Calculated properties

* unfunctionalized GaN(10$\bar{1}$0), ordered monolayer of the alcohol C8H18O (R-OH → RO* + H*, R = octyl, H* on a surface anion), 2-molecule cell, 4.06 molecules/nm²: rev-vdW-DF2 (remark: this kind of calculation missed its lab check; such tilts were far too large) mean tilt of the tails from the surface normal 46 degrees
* Ir(111)-(2×2) with 0.25 ML of O in fcc sites, Co atom (in C3CoNO4; bonded to N, 2 C and O, and to Ir of the surface) of reacted Co(CO)3(NO) (split into C2CoNO3 (on Ir) and CO (on Ir and O)), surface coverage 0.98 nm⁻²: r2SCAN on r2SCAN+rVV10 geometries (remark: other products may be lower) Bader charge of Co (ground state) 0.83 e, Bader charge of Co (with the core hole, counting its charge) 0.64 e, adsorbate's gain of Bader electrons with the core hole (which overstates the charge transfer) 0.95
* the gas-phase dissociative electron attachment e⁻ + Al(CH2tBu)Cl2 → Al(CH2tBu)Cl⁻ + Cl: CCSD(T)//ωB97X-D3(BJ) (remark: not checked against measurements) thermochemical threshold energy at 0 K 3.44 eV
* sapphire (Al$_{2}$O$_{3}$), Cl$_{\mathrm{O}}$–Ge$_{\mathrm{Al}}$ center, charge +1, spin 1/2, about C1 symmetry, nucleus: Cl with 3 Al at 2.12 to 2.25 Å and 1 Ge at 2.38 Å, part of the defect, 2.38 Å from the atom with the most spin: DD-PBE0 on HSE06 geometries (remark: this charge is never the stable one) quadrupole coupling eQVzz/h of ³⁵Cl 13.6 MHz, net spin on the atom (in its Voronoi cell) 0.067 electrons
* ZnTe, Pt$_{\mathrm{i}}$ defect: DD-RSH-CAM (remark: a lower state may be missing; spin-orbit coupling matters here, and is left out; a charge may not be stable; less sure for a partly filled d or f shell; this method missed its lab check) transition level above valence band (+2/+1) 0.01 eV, transition level below conduction band (+2/+1) 2.80 eV, transition level above valence band (+1/0) 0.34 eV, transition level below conduction band (+1/0) 2.47 eV, transition level above valence band (0/-2) 2.68 eV, transition level below conduction band (0/-2) 0.13 eV
* Sr_Hf point defect in Pca21-HfO$_{2}$, located at the 90° domain wall (head-to-tail configuration, wall plane (011)), (a,c,b) twin with b and c interchanged, q = -2, defect site (0, 0, 0) in the nonpolar reference cell, 1 defect per 74 Å² of DW, DW migration with each O staying inside its cation tetrahedron: HSE06 on r2SCAN+rVV10 geometries (remark: not checked against measurements; the periodic cell distorts the wall's potential step; the wall slides freely from some places; uncorrected for its images' field, which can attract the wall) highest overall climb for the wall to pass the defect (easier direction) 0.398 eV, highest overall climb for the wall to pass the defect (harder direction) 0.587 eV
* transition state of the gas-phase protolysis SiH2(CH3)(N(CH3)2) + H2 → SiH3N(CH3)2 + CH4, on the singlet surface: ωB97X-D3(BJ) Si-C distance (breaking bond) 2.16 Å, Si-C Mayer bond order (breaking bond) 0.59, H-H distance (breaking bond) 1.10 Å, H-H Mayer bond order (breaking bond) 0.35, Si-H distance (forming bond) 1.72 Å, Si-H Mayer bond order (forming bond) 0.43
* bare β-Ga2O3(010), surface O atom (bonded to 2 Ga, and to Si of the adsorbate; level with the adsorbate-free surface's top heavy atom) beside reacted SiH4 (split into SiH3 (on O) and H (on Ga)), coverage 0.73 per nm²: PBEsol ΔSCF on r2SCAN+rVV10 geometries (remark: its lab check passed, but had no case like this; the surface is metastable, as it has a lower form; other products may be lower) core-level O 1s binding energy (from the vacuum level of the adsorbate-free surface, calibrated to one measured line) 537.42 eV, core-level O 1s binding-energy shift (relative to the substrate's own line) 1.00 eV
* 2H-MoSe$_{2}$ (space group P63/mmc) with Mn replacing 4.17% of the Mo atoms (6.7×10²⁰ cm⁻³), bulk van der Waals crystal, ordered neutral dopants, lattice fixed at undoped-host r2SCAN+rVV10 values, mm2 (C2v) site, without spin-orbit coupling: r2SCAN on r2SCAN+rVV10 geometries (remark: not checked against measurements; another form is close in energy, and other methods may prefer it; the valence band edge is ill-defined) computed mean energy of the lowest majority-spin impurity band in the gap (above the valence band edge) 0.20 eV, computed bottom of the lowest majority-spin impurity band in the gap (above the valence band edge) 0.13 eV, computed top of the lowest majority-spin impurity band in the gap (above the valence band edge) 0.23 eV, filling of the lowest majority-spin impurity band in the gap 100 %, share on Mn of the lowest majority-spin impurity band in the gap 10 %, share on Mn's neighbors of the lowest majority-spin impurity band in the gap 13 %
* AlN, B$_{\mathrm{Al}}$–Ca$_{\mathrm{Al}}$ center, charge +1, spin 1, about C1 symmetry, nucleus: Al with 4 N at 1.83 to 1.91 Å, 1.91 Å from the atom with the most spin: hybrid DFT (HSE06) (remark: the isotropic part lacks core polarization) isotropic ²⁷Al hyperfine coupling a -12.9 MHz, axial ²⁷Al hyperfine coupling b (A∥ = a + 2b) 0.72 MHz
* In-Ga-O in the amorphous phase (In:Ga at. ratio 1:5), O atom (bonded to 1 In and 2 Ga; 3.02 Å from the defect) at an O vacancy holding one H (charge +1; as H on metal; the missing O was bonded to 1 In and 2 Ga; nearest metals Ga at 1.6 Å, In at 2.3 Å, Ga at 2.7 Å, Ga at 2.9 Å and Ga at 3.2 Å): LAK on r2SCAN geometries (remark: such values missed their lab check; a learned potential made the glass; includes a lasting rearrangement of the glass) quadrupole coupling C_Q of ¹⁷O 4.67 MHz
* ordered GeSe$_{0.25}$S$_{0.75}$ (space group P$\bar{1}$), Mo$_{\mathrm{i}}$ defect, atomically ordered alloy: hybrid DFT (HSE06) (remark: a lower state may be missing; a charge may not be stable; a further charge may be stable; this method missed its lab check) highest stable charge 4 e, lowest stable charge -4 e
* aqueous reaction Si(OH)F$_{2}$-NHSiH$_{3}$ + H$_{3}$PO$_{4}$ + H$_{3}$O⁺ (Si–N cleavage, silicon nitride cluster model), microsolvated by 3 additional H2O, c(preassociated etchant) = 1 mol/L, associative path: ωB97M-V/C-PCM//B3LYP-D4 (remark: this method missed its lab check; ωB97M-V's Si-N barriers are far below those from measured etch rates) Gibbs energy barrier at 25 °C (largest rise from the reactants or any minimum reached first) 65.4 kJ/mol, log10 of the Eyring rate per bond in s⁻¹ (25 °C, 1 mol/L of preassociated etchant) 1.3
* uncovered (100) face of Si$_{0.5}$Ge$_{0.5}$, reconstructed into asymmetric dimers with primitive (2×2) periodicity, Si atom (in Cl3Si; bonded to 3 Cl, and to Ge of the surface) of reacted SiCl4 (split into Cl3Si (on Ge) and Cl (on Si)), surface coverage 0.82 nm⁻²: HSE06 ΔSCF on r2SCAN+rVV10 geometries (remark: its lab check passed, but had no case like this; one random arrangement of the alloy; other products may be lower) core-level Si 2p3/2 binding energy (from the vacuum level of the adsorbate-free surface, calibrated to one measured line) 107.35 eV, core-level Si 2p3/2 binding-energy shift (relative to the substrate's own line) 3.12 eV
* Pd$_{2}$Si (space group P$\bar{6}$2m), Fe$_{\mathrm{Si}}$ defect, most favorable crystallographically distinct site, rich conditions limited only by the pure elements or spontaneous vacancies, no other intermetallics or compounds included: DFT (r2SCAN) (remark: not checked against measurements) solution energy (Pd-rich, Fe from bulk Fe) -0.18 eV, solution energy (Si-rich, Fe from bulk Fe) 1.90 eV
* the transition state of the gas-phase ligand exchange Nb((CH3)3CN)(N(CH3)2)3 + BCl3 → Nb((CH3)3CN)(N(CH3)2)2Cl + BCl2N(CH3)2, singlet path, step 2 of 2: ωB97X-D3(BJ) magnitude of the imaginary frequency 60 cm-1, total Hirshfeld charge on the first reactant's atoms 0.24 e